Computed values

We ran r²SCAN with HSE06 band edges on the C_Al defect in rhombohedral aluminum carbide (site 6c at 0 0 0.13, in the growth that favours it most) and found that its defect formation energy at mid-gap is 3.88 eV.

We ran r²SCAN with HSE06 band edges on the Zn_As defect in α-Zn2BaAs2 (site 4c at 0.48 0.25 0.66, in the growth that favours it most) (remark: further charges may be stable) and found that its defect formation energy at mid-gap is 1.47 eV.

We ran r²SCAN with HSE06 band edges on the Mg_La defect in ZnLa2BaS5 [I4/mcm, no. 140] (in the growth that favours it most) and found that its defect formation energy at mid-gap is 0.86 eV.

We ran r²SCAN with HSE06 band edges on the N_O defect in Be3SrO4 [P-62c, no. 190] (site 6g at 0.33 0 0, in the growth that favours it most) and found that its defect formation energy at mid-gap is 1.92 eV.

When Ag vacancy in Ag6SiO4(SeO4) [I41/amd] (site 8e at 0 0.25 0.11, in equilibrium with the phases into which the crystal would decompose) is calculated with r²SCAN with HSE06 band edges, the defect formation energy at mid-gap is 1.04 eV.

When Al on Mg's site in Sr2MgMoO6 [I4/m] (in the growth that favours it most) is calculated with r²SCAN with HSE06 band edges (remark: further charges may be stable), the defect formation energy at mid-gap is -1.42 eV.

We ran r²SCAN with HSE06 band edges on the F_O defect in TlKO2 [R-3m, no. 166] (in the growth that favours it most) (remark: further charges may be stable) and found that its defect formation energy at mid-gap is -0.21 eV.

We ran r²SCAN+rVV10 with HSE06 band edges on Ni on Pt's site in PtOF2 [Pca21] (in equilibrium with the phases into which the crystal would decompose) (remark: further charges may be stable) and found that its defect formation energy at mid-gap is 3.15 eV.

We ran r²SCAN+rVV10 with HSE06 band edges on the N_S defect in In2AgAsS2 [I-4m2, no. 119] (in the growth that favours it most) (remark: further charges may be stable) and found that its defect formation energy at mid-gap is 3.30 eV.

When Cl on O's site in La2(SeO3)3 [Pnma] (site 4c at 0.16 0.25 0.07, in the growth that favours it most) is calculated with r²SCAN with HSE06 band edges, the defect formation energy at mid-gap is 0.82 eV.

When the C_Bi defect in BiSr4I5 [C2/m, no. 12] (in the growth that favours it most) is calculated with r²SCAN+rVV10 with HSE06 band edges (remark: further charges may be stable), the defect formation energy at mid-gap is 1.59 eV.

When the O_i defect in magnesium orthogermanate [Imma, no. 74] (in the growth that favours it most) is calculated with r²SCAN with HSE06 band edges, the defect formation energy at mid-gap is 3.20 eV.

When the Mg_Hg defect in HgMg3Te4 [P-43m, no. 215] (in the growth that favours it most) is calculated with r²SCAN+rVV10 with HSE06 band edges, the defect formation energy at mid-gap is -0.05 eV.

We ran r²SCAN with HSE06 band edges on the P_C defect in silicon carbide [P3m1, no. 156] (site 1a at 0 0 0.55, in the growth that favours it most) and found that its defect formation energy at mid-gap is 1.23 eV.

We ran r²SCAN with HSE06 band edges on the P_C defect in calcium carbide [I4/mmm, no. 139] (in the growth that favours it most) and found that its defect formation energy at mid-gap is 2.69 eV.

When Al vacancy in Al2BiSb [I-42d] (in the growth that favours it most) is calculated with r²SCAN+rVV10 with HSE06 band edges (remark: further charges may be stable), the defect formation energy at mid-gap is 1.99 eV.